DFT results

PBE+D3(BJ) gives a (112̄0)-oriented film of Al₄C₂Si (thickness ≈ 7 Å, indices referred to the ordered cell, Ge substituted for the outermost Si) an E_vac − E_CBM of 3.90 eV.